When F on C's site next to Mg on Si's site in 4H-SiC (P63mc) (4H polytype, charge 0, spin 1/2, on the hexagonal site of C and the quasi-cubic site of Si, about C1 symmetry, nucleus: Si with 3 C at 1.85 to 1.86 Å, with the most spin) is calculated with PBEsol on HSE06 geometries (remark: this charge is never the stable one), the Voronoi spin population of the atom is 0.368 electrons.
When the Co_C defect in cubic diamond (C) (charge state -2, 3 unpaired electrons) is calculated with PBEsol (remark: its small supercell probably lowers the symmetry; from a small supercell, whose images affect the defect strongly), the Co-C bond length (4 nearest C atoms) is 1.76 Å and the force constant k of the Co–C stretch (4 nearest C atoms) is 24.3 eV/Å².
We ran HSE06 on the Y_Hf defect in o-HfO2 (Pca21, No. 29) (charge 0, spin 1/2, about C1 symmetry, nucleus: Hf with 7 O at 2.05 to 2.20 Å, 3.18 Å from the atom with the most spin) (remark: a lower, rearranged state exists; the defect's images may have set the spin's place; the electron may be partly the host's own; the isotropic part lacks core polarization) and found that its ¹⁷⁷Hf principal hyperfine coupling constant (smallest in magnitude) is -6.78 MHz, its intermediate-magnitude principal value of the ¹⁷⁷Hf hyperfine tensor is -7.17 MHz and its ¹⁷⁷Hf principal hyperfine coupling constant (largest in magnitude) is -7.73 MHz.
We ran r²SCAN on the La_Ga defect in wurtzite GaN (q = +1, 1 unpaired spin) (remark: rough, as its electronic state depends on the k-points; sensitive to a small gap between the defect's levels) and found that its minimum principal value of the onsite force-constant tensor Φ_ii of the lanthanum atom is 14.8 eV/Å², its La self-force constant in the principal direction of intermediate stiffness is 14.9 eV/Å² and its on-site force constant of La along the stiffest direction is 17.3 eV/Å².
We ran r²SCAN on a Zn atom (bonded to 4 O; 3.85 Å from the defect) at an O vacancy (charge 0; the missing O was bonded to 2 In and 2 Zn; nearest metals Zn at 1.6 Å, Zn at 1.8 Å, In at 1.8 Å, In at 2.5 Å and Zn at 3.7 Å) in amorphous InGaZnO_x (In/Ga/Zn molar ratio 3/1/1) (remark: such values missed their lab check; a learned potential made the glass; the sign means little, as η is near 1) and found that its ⁶⁷Zn quadrupolar coupling constant C_Q is 21.1 MHz and its asymmetry parameter η of the electric field gradient tensor is 0.91.
We ran r²SCAN on O on C's site near the interface of nitrided SiO2 on the polar faces of 4H-SiC (6.8 Å inside 4H-SiC at interface 1 with nitrided SiO2 (Si face, (0001))) (remark: one site in one model; the same calculation in HSE06 missed its lab check) and found that its trap energy E_T − E_V for the +2/+1 transition, with E_V of 4H-SiC is 1.56 eV and its trap energy E_T − E_V for the +1/0 transition, with E_V of 4H-SiC is 1.88 eV.
When an unsupported w-AlN(0001) film (P6_3mc, 2 cation layers) (2×2 periodicity, ion pairs adsorbed at 3 per 33 Å², OH⁻ on the positive side and H⁺ on the negative side) is calculated with r2SCAN+rVV10 (remark: not checked against measurements; it may have no barrier to the lower form; only metastable), the cation layer 1 effective coordination number (layers numbered from the +P face) is 3.9 and the cation layer 2 effective coordination number (layers numbered from the +P face) is 3.9.
When the gas-phase dissociative ionization e⁻ + Hf(MeCp)Me → Hf(MeCp)⁺ + CH3 + 2 e⁻ is calculated with CCSD(T)//ωB97X-D3(BJ) (remark: not checked against measurements; a ground state's spin is unsure), the E_th (thermochemical, 0 K) is 9.00 eV.
When a nearest-neighbor C_O–Cu_i pair in alpha-quartz SiO2 (charge +2, spin 1/2, about C1 symmetry, nucleus: O with 2 Si at 1.60 to 1.61 Å, 2.67 Å from the atom with the most spin) is calculated with PBEsol on HSE06 geometries (remark: may be spin-contaminated), the isotropic ¹⁷O HFCC is -21.8 MHz, the A_dip(¹⁷O) (A∥ = A_iso + 2A_dip) is -5.41 MHz, the ¹⁷O quadrupole coupling constant is -4.51 MHz and the Voronoi spin population of the atom is 0.034 electrons.
When the reaction 1/2 O2(g) → O(surface) on O-covered InP(110) at a coverage of 0.7 O atoms/nm², starting from the clean surface (cell area 1.47 nm²) is calculated with rev-vdW-DF2//r2SCAN+rVV10 (remark: r2SCAN+rVV10 missed its lab check on metals; this coverage is unstable against its neighbours, or a lower structure was missed), the mean ΔE_rxn from zero up to this coverage is -1.79 eV.
When P substituting for Sc at the coincidence interface of Al3Sc(111) with Ta-terminated WC-type TaN(0001) (areal solute density 1/0.87 nm⁻², commensurate 1:4 surface cells, θ = 0°, ε(TaN) = -1.6%, -1.6%) is calculated with RPBE (remark: not checked against measurements; an idealized interface, with no sites tried inside the TaN), the segregation energy at the most stable site, relative to a substitutional site in bulk Al3Sc (negative = favorable segregation) is -1.12 eV.
We ran r2SCAN ΔSCF on a Hf atom (bonded to 5 O at 2.03 to 2.17 Å and 1 F at 2.15 Å; bonded to the added F; 3.0 Å into the orthorhombic Hf0.5Zr0.5O2 from the electrode's outer plane that the polarization points towards) at interstitial F (2.4 Å into the orthorhombic Hf0.5Zr0.5O2 from the electrode's outer plane that the polarization points towards) in a stack of TiN(111)/o-Hf0.5Zr0.5O2/TiN(111) heterostructure with extra O at an areal density of 5.6 nm⁻² (remark: atoms' shifts narrowly missed their lab check; one small model of the interface; the oxide has a head-to-head domain wall; a final state screened by an electron from the metal, up to 1 eV under the poorly screened one; the oxide's binding energies are probably too high) and found that its ΔBE (Hf 4f, Fermi-referenced solid minus vacuum-referenced HfF4 gas) is -8.41 eV.